* beta-Ga2O3 in C2/m, Ca on Ga's site, charge 0, spin 1/2, on the Ga site with 6 O at a mean 2.00 Å, about C1 symmetry, nucleus: O with 2 Ga at 1.91 to 2.07 Å and 1 Ca at 2.32 Å, with the most spin: PBEsol on HSE06 geometries ¹⁷O isotropic hyperfine coupling constant -23.7 MHz, electron–nuclear dipolar coupling constant T for ¹⁷O (A∥ = A_iso + 2T) -75.1 MHz, C_Q(¹⁷O) -6.83 MHz, integrated spin magnetization in the atom's Voronoi volume 0.515 electrons